Simulation summary

formula, space group, functional, remark, result
indium antimonide (110)/indium phosphide (110) interface, -, r2SCAN+rVV10, -, interfacial work of separation 0.675 J/m^2; minimum interfacial distance 2.55 Å; interface dipole -0.375 eV
junction between Hg0.3125Zn0.125Mg0.5625S and ZnCdSe (Zn content 68.75%) on GaAs(001), -, HSE06 + spin-orbit coupling, -, conduction-band edge of the second layer above that of the first layer 0.161 eV; valence-band edge of the first layer above that of the second layer -0.809 eV; calculated bandgap of the first layer 2.54 eV; calculated bandgap of the second layer 1.89 eV
tantalum triselenide (10-1)/CaZn2As2(0001) interface, -, r2SCAN+rVV10, -, minimum interfacial distance 2.64 Å; interface dipole 0.563 eV
a-Sr0.6Y0.4O1.2 on a 4H-SiC substrate, -, r2SCAN with hybrid band edges, a learned potential made the glass; this method failed a lab check: barrier for electrons, "conduction band offset (CBO, the insulator relative to the semiconductor) -0.343 eV"
tin(100) contact to lead iodide monolayer, -, r2SCAN+rVV10 with HSE06 band edges, "this method failed a lab check: a barrier's change between two contacts, against spectra", ΦBp 2.65 eV
palladium diarsenide (110)/RbLuO2(0001) interface, -, r2SCAN+rVV10, -, minimum interfacial distance 3.47 Å; interface dipole 3.54 eV
dimolybdenum nitride (001)/gold(100) interface, -, r2SCAN+rVV10, -, interfacial work of separation 2.85 J/m^2; minimum interfacial distance 2.42 Å; work function of the film minus that of the substrate -1.40 eV
LaRh(010)/lithium sulfide (111) interface, -, r2SCAN+rVV10, -, minimum interfacial distance 2.52 Å; interface dipole 1.13 eV
P4/nmm PrOCl(001) on P42/mnm SnO2(110), -, r2SCAN+rVV10, -, interfacial work of separation 0.580 J/m^2; minimum interfacial distance 2.62 Å; interface dipole -0.757 eV
double-layer Bi2SeS2, -, r2SCAN+rVV10, -, normal stiffness Kn 38.8 GPa/nm; tangential stiffness 17.3 GPa/nm; spacing between the closest atomic planes of the two layers 2.75 Å
Sb2Te(0001)/tetragonal zirconia(101), -, r2SCAN+rVV10 with HSE06 band edges, this method failed a lab check: a barrier's change between two metals on one substrate, ΦBn 1.59 eV; ΦBp 4.10 eV
"Cmcm ZrSi2(010) on P-1 CaGe2O5(10-1), fit 3", -, r2SCAN+rVV10, this method failed a lab check: work of separation, interfacial work of separation 2.78 J/m^2
C2/c LaNbO4(010) on Fd-3m C(111), -, r2SCAN+rVV10, -, minimum interfacial distance 1.43 Å
nickel monosilicide (001)/ferroelectric orthorhombic zirconia(100) interface, -, r2SCAN+rVV10, -, minimum interfacial distance 1.71 Å; interface dipole 0.310 eV
tungsten disilicide/SiGe(110) interface, -, r²SCAN, -, γ_int 1.81 J/m^2
zinc oxide (10-10)/scandium nitride (100) heterojunction, -, r2SCAN+rVV10 with HSE06 band edges, -, valence-band edge of the film above that of the substrate -1.60 eV; conduction-band edge of the film above that of the substrate -0.00110 eV
junction between SiGe (Ge content 18.75%) and SiGe (Ge content 62.5%) on Si(110), -, HSE06 + spin-orbit coupling, -, conduction-band edge of the second layer above that of the first layer 0.0906 eV; valence-band edge of the first layer above that of the second layer -0.470 eV; calculated bandgap of the first layer 0.955 eV; calculated bandgap of the second layer 0.575 eV
La2O7Zr2 pyrochlore, -, r²SCAN, -, magnetic moment per atom 0.00 Bohr magnetons per atom
Ti3Tc gate on a-HfSiO4, -, r2SCAN with HSE06 band edges, a learned potential made the glass; doubtful, ΦBp 4.79 eV
niobium diselenide (0001)/barium fluoride (110) interface, -, r2SCAN+rVV10, this method failed a lab check: work of separation, interfacial work of separation 0.261 J/m^2
copper germanium telluride (010)/bcc tungsten(110) interface, -, r2SCAN+rVV10, -, interfacial work of separation 2.34 J/m^2; minimum interfacial distance 2.58 Å; work function of the film minus that of the substrate -0.249 eV
LiPd4Zn8, I4/mmm, r²SCAN, -, first-step mass gain due to Mg uptake 9.3 %
cubic gallium nitride (110)/magnesium tantalate (100) interface, -, r2SCAN+rVV10, -, interfacial work of separation 3.21 J/m^2; minimum interfacial distance 1.87 Å; interface dipole -0.909 eV
lanthanum nitride (100)/hexagonal molybdenum disulfide (0001) interface, -, r2SCAN+rVV10, -, interfacial work of separation 0.684 J/m^2; minimum interfacial distance 3.22 Å; interface dipole -1.58 eV
potassium niobate (010)/BaMg2As2(0001) interface, -, r2SCAN+rVV10, -, interfacial work of separation 0.876 J/m^2; minimum interfacial distance 1.94 Å; interface dipole 0.0729 eV
I4/mcm Fe2B(001) on P42/nmc ZrO2(001), -, r2SCAN+rVV10, -, minimum interfacial distance 1.41 Å; interface dipole 0.910 eV
Ge3SeTe2, P-3m1, "HSE06 with spin-orbit coupling where it matters, over all directions", -, electron band mass 0.10 m_e
potassium oxide (111)/hexagonal molybdenum ditelluride (0001) interface, -, r2SCAN+rVV10, -, interfacial work of separation 0.302 J/m^2; minimum interfacial distance 3.47 Å; interface dipole -1.87 eV
TiRe(110)/BaPdS2(110) interface, -, r2SCAN+rVV10, this method failed a lab check: work of separation, interfacial work of separation 2.82 J/m^2
"indium arsenide (111)A/magnesium titanate (0001) heterojunction, lattice match 2", -, r2SCAN+rVV10 with HSE06 band edges, -, valence-band edge of the film above that of the substrate 3.81 eV; conduction-band edge of the film above that of the substrate -1.16 eV
junction between gallium nitride and In0.125Al0.75Ga0.125N on GaN(10−10), -, HSE06 + spin-orbit coupling, this method failed a lab check: barrier for holes, valence-band edge of the first layer above that of the second layer 0.357 eV
"Nb3Te(100)/ferroelectric orthorhombic zirconia(100) interface, lattice match 2", -, r2SCAN+rVV10, -, minimum interfacial distance 2.16 Å; interface dipole -0.196 eV